| crystal | space group | theory | specific surface energy [J m-2] |
|---|---|---|---|
| (11-26) rhombohedral Al2SbAs surface | R3m | r²SCAN+rVV10 | 0.92 |